Formula & Case & Method & Remark & Result \\
\hline
slab model of the monoclinic HfO2 (001) surface (P21/c, free-standing, 12 cation layers) & bare & r2SCAN+rVV10 & not checked against measurements & surface stress component parallel to the 5.09 Å lattice vector (positive = tensile) 3.12 N/m; surface stress component perpendicular to the 5.09 Å axis (positive in tension) 4.00 N/m; magnitude of the shear component of the surface stress along the 5.09 Å axis 5.69 N/m \\
gas-phase reaction e + OsOF2 → OsF2 + O⁺ + 2e & - & B2GP-PLYP-D3(BJ)//ωB97X-D3(BJ) & not checked against measurements & thermochemical reaction threshold ΔE(0 K) 19.47 eV \\
wurtzite ZnO with Li on 8.33% of the cation sites and B on 8.33% of the cation sites & stress-free, one quasi-random Zn40Li4B4O48 cell & r2SCAN+rVV10 & - & effective CN of Zn 3.8; mean bond length around Zn 1.957 Å; effective CN of Li 3.9; mean bond length around Li 1.939 Å; effective CN of B 3.2; mean bond length around B 1.420 Å \\
initially unpassivated NiAl(110) with nitrogen adsorbed to an areal density of 13.0 atoms/nm² & 0.92 nm² cell & r2SCAN+rVV10 & a rebuilt layer, which a real surface needn't reach & Q_Bader (mean, before modification) of surface Al that ends up bonded to 3 added N 1.51 e; final-state mean Bader charge of surface aluminum bonded to 3 added N 2.40 e; ⟨d(Al–Ni)⟩ of the intact back bonds before modification for surface Al bonded to 3 of the added N atoms 2.521 Å; mean bond distance from surface Al carrying 3 added N to its back-bonded Ni neighbors, intact bonds, after modification 2.779 Å \\
the gas-phase dissociative electron attachment e⁻ + Nb(NtBu)(NEt2)2 → Nb(NEt2)2⁻ + NtBu & - & ωB97M-V//ωB97X-D3(BJ) & not checked against measurements; the double hybrid and the other functionals disagree & thermochemical reaction threshold ΔE(0 K) 5.03 eV \\
diamond cubic Si & substitutional Mg (Mg_Si), charge +1, Td symmetry & DFT-r2SCAN & - & ⟨d(Mg–Si)⟩ (defect Mg, 4 neighbors, 64-site cell, 1 k-point) 2.604 Å; total spin magnetic moment 3 μB \\
interstitial In in amorphous Ta2O5 & charge +1, mean over cells' lowest sites & DFT-r2SCAN & this method missed its lab check; a learned potential made the glass & d_min(In–X), X = any neighbouring atom 2.36 Å \\
(11-20) surface of α (corundum, R-3c) Al2O3 & with water at a chemical potential of -1.0 eV from a free molecule's energy at 0 K, lowest termination found & r2SCAN+rVV10 & this method missed its lab check & surface energy 1.31 J/m² \\
gaseous PCl4 & - & PBE0-D3(BJ) & - & shortest P-Cl distance, centre to ligand 2.015 Å; longest phosphorus-chlorine distance from centre to ligand 2.143 Å; intrinsic atomic orbital partial charge on the central phosphorus 0.95 e; QTAIM charge on the central P 1.90 e \\
hydrogen interstitial in a-In2O3 & charge -1, with H bonded to In at 1.84 Å, In at 2.02 Å, In at 2.18 Å, and 2.36 Å from the nearest O & DFT-r2SCAN & a learned potential made the glass; this method's wavenumbers just missed their lab check & top harmonic frequency among the H vibrations 1608 cm^-1; q_Bader(H) -0.47 e \\
SiH2I2 adsorbed on Si-terminated ZrSi2(021) (axes c < a < b) & - & r2SCAN+rVV10//rev-vdW-DF2 & the same calculation in rev-vdW-DF2 missed its lab check; some starts fell apart, so it may be short-lived & surface binding energy of the adsorbate, E_b (negative if bound) -0.65 eV; energy of formation from HI(g), SiH4(g) and H2(g) -2.05 eV \\
amorphous InGaZnO4 & O atom (bonded to 1 In, 2 Ga and 1 Zn; 2.71 Å from the defect) at an O vacancy (charge 0; the missing O was bonded to 3 In and 1 Ga; nearest metals Ga at 1.8 Å, In at 2.0 Å, In at 2.3 Å, In at 2.6 Å and Ga at 3.6 Å) & DFT-r2SCAN & not checked against measurements; a learned potential made the glass; it may ionize in a larger cell; with the core hole its sign may differ & initial-state oxygen 1s core-electron binding energy minus its mean value in the film without defects 0.78 eV; defect-induced initial-state shift in the O 1s binding energy of the same atom 0.24 eV \\